DFT results

When ordered BiSbSe0.5S1.5Te [Pm] is calculated with DFT-LDA, the energy of mixing from BiSbSe2Te and BiSbS2Te in the P2/m structure is -0.519 meV/atom.